Calculated properties

compound  symmetry  case  method  result
ordered Cd0.75Hg0.25Se0.75Te0.25  No. 8  -  HSE03  computed bandgap 0.7 eV
KNa2VO4  No. 121  under 5 GPa  DFT-HSE06  lowest optical phonon frequency at Γ (imaginary shown as negative) 148.9 cm-1